Simulation summary

PBEsol ΔSCF on r²SCAN geometries predicts that a Hf atom (bonded to 5 O at 2.02 to 2.19 Å, 1 F at 2.24 Å and 1 N at 2.70 Å; bonded to the added F; 2.7 Å into the amorphous HfO2 from the electrode's outer plane) at interstitial F (1.7 Å into the amorphous HfO2 from the electrode's outer plane) in a stack of HfO2 (amorphous) contacted on both sides by TiN(001) (remark: atoms' shifts narrowly missed their lab check; one small model of the interface; the stack has a lower, rebuilt form; includes a wider rearrangement of the stack; atoms move off their sites; a final state screened by an electron from the metal, up to 1 eV under the poorly screened one; the oxide's binding energies are probably too high) has a Hf 4f binding energy relative to gas-phase HfF4 (solid referenced to the Fermi level, gas to the vacuum level) of -7.82 eV. LAK ΔSCF on r²SCAN geometries gives a Hf atom (bonded to 7 O at 2.08 to 2.22 Å; 1.9 Å from the defect's centre; 5.1 Å into the monoclinic HfO2(010) from the electrode's outer plane) at an O vacancy (4.1 Å into the monoclinic HfO2(010) from the electrode's outer plane) in a stack of monoclinic HfO2(010) film contacted on both sides by Pt(111) (remark: atoms' shifts narrowly missed their lab check; one small model of the interface; atoms move off their sites; the defect has rebonded away from its first site; the oxide's binding energies are probably too high) a Hf 4f binding energy relative to gas-phase HfF4 (solid referenced to the Fermi level, gas to the vacuum level) of -8.36 eV. r²SCAN ΔSCF gives a Hf atom (bonded to 5 O at 2.05 to 2.27 Å and 1 H at 2.22 Å; bonded to the added H; 2.0 Å into the orthorhombic Hf0.5Zr0.5O2 from the electrode's outer plane that the polarization points towards) at interstitial H (1.4 Å outside the electrode's outer plane that the polarization points towards) in a stack of slab of orthorhombic Hf0.5Zr0.5O2 between the (001) faces of two tungsten electrodes (remark: atoms' shifts narrowly missed their lab check; one small model of the interface; a final state screened by an electron from the metal, up to 1 eV under the poorly screened one; the oxide's binding energies are probably too high) a Hf 4f binding energy relative to gas-phase HfF4 (solid referenced to the Fermi level, gas to the vacuum level) of -9.45 eV.